Simulation summary

r2SCAN+rVV10 gives N2O adsorbed on TiN(111), with a full layer of NH in the places of the next N (coverage 1.08 per nm², intact) (remark: an idealized termination) a net Bader charge on the adsorbate of -0.02 e and a work function change on adsorption of 0.01 eV.
r2SCAN+rVV10 gives EtI adsorbed on β-Si3N4(0001) with 6.0 NH2 and 6.0 NH per nm² (molecular adsorption, coverage 0.67 nm⁻²) a net Bader charge on the adsorbate of -0.01 e and a vacuum level shift on adsorption of 0.28 eV.
rev-vdW-DF2 predicts that CH₃C* on Mo(111) has a net Bader charge on the adsorbate of -1.00 e, a work function change on adsorption (one adsorbate per 1.2 nm²) of -0.22 eV and a highest harmonic wavenumber of the adsorbate of 2965 cm-1.
r2SCAN+rVV10 gives N/α-MoO₃(010) (bare surface) (θ = 0.77 nm⁻²) (remark: at best metastable, as a reacted form is lower in r2SCAN+rVV10; a bond of the surface opens) a net Bader charge on the adsorbate of -0.02 e, a vacuum level shift on adsorption of -0.03 eV and a magnitude of the adsorbate's Hirshfeld spin moment of 0.47 μB.
rev-vdW-DF2 predicts that C adatom on Ru(0001) precovered with 5.9 N atoms per nm² (lateral cell area: 1.02 nm²) has a net Bader charge on the adsorbate of -0.54 e, a work function change on adsorption of 0.11 eV and a highest harmonic wavenumber of the adsorbate of 628 cm-1.
r2SCAN+rVV10 gives hydroxylated bixbyite Y₂O₃(111) (3.1 bridging OH per nm²) with adsorbed H₂S (molecular adsorption, coverage 0.52 nm⁻²) (remark: at best metastable, as a reacted form is lower in r2SCAN+rVV10) a net Bader charge on the adsorbate of -0.08 e and a vacuum level shift on adsorption of 0.40 eV.
rev-vdW-DF2 predicts that Si-terminated NiSi₂(111) slab with adsorbed cyclo[CH(Si)CHCHCHCH] has a net Bader charge on the adsorbate of -0.94 e, a work function change on adsorption (one adsorbate per 1.15 nm²) of -0.43 eV and a highest harmonic wavenumber of the adsorbate of 3098 cm-1.
r2SCAN+rVV10 predicts that Sn(NMe2)4 adsorbed on amorphous SiO2 with 4.1 OH per nm² (molecular adsorption, coverage 0.69 nm⁻²) (remark: one small patch, and a learned potential made the glass; the surface is metastable, as it has a lower form; at best metastable, as a reacted form is lower in r2SCAN+rVV10) has a net Bader charge on the adsorbate of 0.24 e and a vacuum level shift on adsorption of -0.88 eV.
rev-vdW-DF2 gives surface-bound CH₂CHC on silicon-terminated C54-TiSi₂(111) a net Bader charge on the adsorbate of -2.13 e, a work function change on adsorption (one adsorbate per 1.36 nm²) of -0.28 eV and a highest harmonic wavenumber of the adsorbate of 3029 cm-1.
r2SCAN+rVV10 predicts that EtOH adsorbed on Ge(100)-(2×1), with one OH and one H on each dimer, and every OH on the same side of the row (molecular adsorption, coverage 0.78 nm⁻²) has a net Bader charge on the adsorbate of 0.00 e and a vacuum level shift on adsorption of 0.09 eV.
r2SCAN+rVV10 gives ZrCl₄ on the bare NiAl(110) surface (molecular adsorption, coverage 1.08 nm⁻²) a net Bader charge on the adsorbate of -0.93 e and a work function change on adsorption of -0.01 eV.
rev-vdW-DF2 gives C2 adsorbed on Rh(211) a net Bader charge on the adsorbate of -0.65 e, a work function change on adsorption (one adsorbate per 1.07 nm²) of 0.14 eV and a highest harmonic wavenumber of the adsorbate of 1251 cm-1.
r2SCAN+rVV10 predicts that Mo(C6H6)2 adsorbed on hydroxylated monoclinic HfO2(-111), with 2.3 terminal OH and 2.3 bridging OH per nm² (coverage 0.76 per nm², intact) has a net Bader charge on the adsorbate of 0.04 e and a vacuum level shift on adsorption of -0.37 eV.
r2SCAN+rVV10 gives SiMe3Cl adsorbed on bare θ-TaN(0001), ending in Ta (molecular adsorption, coverage 1.12 nm⁻²) (remark: the surface is metastable, as it has a lower form; at best metastable, as a reacted form is lower in r2SCAN+rVV10) a net Bader charge on the adsorbate of -0.15 e and a work function change on adsorption of -2.25 eV.
rev-vdW-DF2 gives cyclo[CH2CH2CH2CH2CH] adsorbed on Co/Si-terminated CoSi2(110) a net Bader charge on the adsorbate of -0.60 e, a work function change on adsorption (one adsorbate per 1.21 nm²) of -0.50 eV and a highest harmonic wavenumber of the adsorbate of 2995 cm-1.
r2SCAN+rVV10 gives MgCp2 adsorbed on amorphous InGaZnO4 with 6.9 OH per nm² (molecular adsorption, coverage 0.86 nm⁻²) (remark: partly dissociated, with a bond stretched by over 18%; one small patch, and a learned potential made the glass; the surface is metastable, as it has a lower form; a bond of the surface opens) a net Bader charge on the adsorbate of 0.34 e and a vacuum level shift on adsorption of 0.38 eV.
rev-vdW-DF2 predicts that OC(O)C(O)CC(O)O* on Cu(111) has a net Bader charge on the adsorbate of -2.03 e, a work function change on adsorption (one adsorbate per 0.9 nm²) of 1.64 eV and a highest harmonic wavenumber of the adsorbate of 1737 cm-1.
rev-vdW-DF2 predicts that CH2CNCH adsorbed on Ir(111) has a net Bader charge on the adsorbate of -0.30 e, a work function change on adsorption (one adsorbate per 1.03 nm²) of -0.20 eV and a highest harmonic wavenumber of the adsorbate of 3011 cm-1.
r2SCAN+rVV10 predicts that EtOH adsorbed on a free monolayer of h-BN (coverage 0.74 per nm², intact) has a net Bader charge on the adsorbate of -0.02 e and a vacuum level shift on adsorption of 0.22 eV.
r2SCAN+rVV10 gives atomic Cl adsorbed on Si0.5Ge0.5(100)-(2×1), with one H on each dimer atom (θ = 0.82 nm⁻²) (remark: one random arrangement of the alloy; a bond of the surface opens) a net Bader charge on the adsorbate of -0.57 e, a vacuum level shift on adsorption of 0.25 eV and a magnitude of the adsorbate's Hirshfeld spin moment of 0.08 μB.
rev-vdW-DF2 predicts that SiF3 adsorbed on Si-terminated Mo3Si(110) has a net Bader charge on the adsorbate of -0.36 e, a work function change on adsorption (one adsorbate per 1.35 nm²) of 0.83 eV and a highest harmonic wavenumber of the adsorbate of 833 cm-1.
r2SCAN+rVV10 gives CO on hydroxylated w-ZnO(0001) with 5.6 bridge-bonded OH per nm² (molecular adsorption, coverage 0.92 nm⁻²) (remark: the slab has an unscreened polarization field; a bond of the surface opens) a net Bader charge on the adsorbate of 0.03 e and a vacuum level shift on adsorption of 1.12 eV.
rev-vdW-DF2 predicts that CH₂CCH* on Co(0001) has a net Bader charge on the adsorbate of -0.73 e, a work function change on adsorption (one adsorbate per 0.85 nm²) of -0.57 eV and a highest harmonic wavenumber of the adsorbate of 3065 cm-1.
r2SCAN+rVV10 gives pyrrole adsorbed on bare NiSi(010), in the setting Pnma, whose b is the shortest axis (molecular adsorption, coverage 0.89 nm⁻²) (remark: the thin slab distorts; the surface is metastable, as it has a lower form) a net Bader charge on the adsorbate of -1.47 e and a work function change on adsorption of -1.11 eV.